Simulation summary

Compound; Symmetry; Case; Method; Remark; Result
Li3ClI2; Imm2; (100) surface, 6.4 Å film; r²SCAN; -; EA 1.51 eV
LaGa4Al; Cmcm; (110) surface, 8.6 Å film; SG4; -; calculated energy gap 0.00 eV
SrMo2Si2C; P4/mmm, No. 123; neutral silicon vacancy, 24-atom cell, μi = μi(pure element); r²SCAN; -; formation energy E_f 1.85 eV
VNi3Se4; P-43m, No. 215; chromium substitutional on vanadium, site fraction 1/4; r²SCAN; doubtful: the cells may be in different spin or electronic states, so their differences needn't come from the stated change; change in cell volume per atom 0.577 %